Computed values

According to HSE06+D3(BJ), near-interface V_O, amorphous SiO<sub>2</sub> on 1L MoS<sub>2</sub> (layer: amorphous SiO<sub>2</sub>, distance from interface 2: 3.5 Å, bonded atoms: 2 Si) (remark: one site in one model; shallow levels aren't counted; includes a wider rearrangement of the stack) has a stable charge with the Fermi level at the VBM of monolayer MoS2 of 2 e and a stable charge with the Fermi level at the CBM of monolayer MoS2 of 0.00 e.
At the r2SCAN+rVV10 level, S_O near the amorphous HfO<sub>2</sub>/MoS<sub>2</sub> monolayer heterointerface (layer: amorphous HfO<sub>2</sub>, distance from interface 1: 6.0 Å, bonded atoms: 3 Hf) (remark: one site in one model; shallow levels aren't counted) shows a stable charge with the Fermi level at the VBM of monolayer MoS2 of 2 e and a stable charge with the Fermi level at the CBM of monolayer MoS2 of 0.00 e.